DFT results

Formula  Space group  Functional  Result
C₁₁H₁₇NO₄  Cc  r²SCAN+rVV10  V/N 8.7 A^3/atom
Pb₂Pt₃Se₂  Cmcm  r2SCAN meta-GGA  g(E_F) 0.20 per eV per atom
NbH  Cccm  r2SCAN meta-GGA  real permittivity ε′ at 633 nm -0.44; imaginary relative permittivity (2nk) at 633 nm 22
TlK₄Cl₅  I4/m  r²SCAN+rVV10  VB1–VB2 splitting 1.39 eV
Ni₂Hf₂Sb  P4/mbm  r2SCAN meta-GGA  computed band gap E_g 0.00 eV
ordered NiGe₀.₅Si₀.₅  P2₁/m  r2SCAN meta-GGA  g(E_F) 0.27 per eV per atom
Y₈Sb₃PTe₄  R3̄m  r²SCAN+rVV10  first-neighbor distance r(Y–P) 2.85 Å; first-neighbor distance r(Y–Sb) 3.00 Å; first-neighbor distance r(Y–Te) 3.10 Å
In₂Ni₃Mg₂  R3m  r2SCAN meta-GGA  first-neighbor distance r(Mg–Ni) 2.57 Å; first-neighbor distance r(Ni–In) 2.57 Å
Co₆Ba₆O₁₆F  Cm  r²SCAN+U  computed minimum direct band gap 0.90 eV
InIr₂Ca₂Ge₃  Cm  r2SCAN meta-GGA  g(E_F) 0.37 per eV per atom
CaYRhGa  Amm2  r2SCAN meta-GGA  elastic stiffness C44 33.2 GPa; elastic stiffness C55 27.1 GPa; elastic stiffness C66 28.7 GPa
SnMnI₄  C2/m  r²SCAN+U+rVV10  Mn 3d electron count per atom (filled states) 5.2; occupied Mn 3d band center relative to the valence band maximum -4.63 eV; Sn 5s electron count per atom (filled states) 2.0; occupied Sn 5s band center relative to the valence band maximum -5.65 eV; Sn 5p electron count per atom (filled states) 1.7; I 5p electron count per atom (filled states) 5.4
InZn₃Ba₂Ge₄  P4̄m2  r2SCAN meta-GGA  CIELAB lightness L* 78; colour parameter a* 1; CIE 1976 b* coordinate -4; CIE 1976 a,b chroma 4
V₂YLuO₈  I4̄m2  r2SCAN meta-GGA  electron effective mass m_n* (density of states) 1.2 m_0; effective DOS N_c (T = 300 K) 3.4e+19 cm⁻³; energy distance from the lowest conduction band to the next 0.55 eV; effective mass (holes) 4.7 m_0; density of states effective mass of holes 6.4 m_0; effective density of states in the valence band at room temperature 4.1e+20 cm⁻³
ordered BiOI₀.₇₅Cl₀.₂₅  Amm2  r²SCAN+rVV10  Bi 6s electron count per atom (filled states) 1.8; occupied Bi 6s band center relative to the valence band maximum -9.14 eV; Bi 6p electron count per atom (filled states) 1.5; occupied Bi 6p band center relative to the valence band maximum -3.99 eV; O 2p electron count per atom (filled states) 5.0; occupied O 2p band center relative to the valence band maximum -3.43 eV
La3Rh2Pd2Sn4  Immm  r2SCAN meta-GGA  free-carrier plasma frequency 2.78 eV; RMS Fermi velocity 3.79 ×10⁵ m/s; ρλ 25.5 ×10⁻¹⁶ Ω m²; lowest free-carrier plasma energy 2.42 eV; max. plasma freq. 3.32 eV; resistivity × MFP along the best axis 17.1 ×10⁻¹⁶ Ω m²
La₂BaTe₃  P3̄m1  r²SCAN+rVV10  ε″ (interband, 0.5 eV) 11; ε″ (interband, 0.75 eV) 25; ε″ (interband, 1 eV) 6.0; ε″ (interband, 1.25 eV) 2.9; ε″ (interband, 1.5 eV) 2.1; ε″ (interband, 2 eV) 3.1
TcNa₂F₆  P3̄m1  r2SCAN meta-GGA  Tc 4d electron count per atom (filled states) 4.5; occupied Tc 4d band center relative to the valence band maximum -3.33 eV; F 2p electron count per atom (filled states) 5.6; occupied F 2p band center relative to the valence band maximum -4.11 eV
CuCrN₄H₁₂O₄  C2/c  r²SCAN+rVV10  V/N 8.2 A^3/atom
Al₈Cr₄Lu  I4/mmm  r2SCAN meta-GGA  elastic stiffness C11 236 GPa; elastic stiffness C12 30.3 GPa; elastic stiffness C13 41.6 GPa; elastic stiffness C33 190 GPa; elastic stiffness C44 87.6 GPa; elastic stiffness C66 74.9 GPa
MoPrO₄Br  P1̄  r2SCAN meta-GGA  K/G 2.64; v_l 4.11 km/s; S-wave velocity V_S 2.06 km/s; average sound speed v_avg 2.31 km/s; Debye temperature (Θ_D) 256 K; minimal lattice thermal conductivity (k_min) 0.63 W/m·K
CaScO₅As  C2/c  r2SCAN meta-GGA  V_zz(Ca) -5.62 ×10²¹ V/m²; asymmetry parameter η of the Ca EFG tensor 0.94; modulus of the calcium nuclear quadrupole coupling e²Qq/h 5.55 MHz; highest zero-field quadrupole resonance frequency of the Ca nuclei 1.08 MHz; V_zz(Sc) -11.6 ×10²¹ V/m²; asymmetry parameter η of the Sc EFG tensor 0.12
K2Sc2NpS6  C2/m  r²SCAN+rVV10  V/N 25.6 A^3/atom
ZrCoKS₃  P2₁/m  r2SCAN meta-GGA  m_e* 0.73 m_0